With DFT (PBEsol), we obtain for TiO2 in Fd-3m (+1.2% biaxial strain in the (001) plane) (remark: doubtful) a hole mass (harmonic mean over directions) of 1.270 m_e. Experiment gives unstrained TiO2 (anatase, I41/amd) a hole mass of 0.8 m_e.